formula, space group, system, functional, calculated energy of the lowest unoccupied state relative to the highest occupied state [eV]
Ga3AlAs4, "R3m, #160", "neutral missing As atom (site 7 of 8), periodic cell with 48 atoms", HSE06, 0.000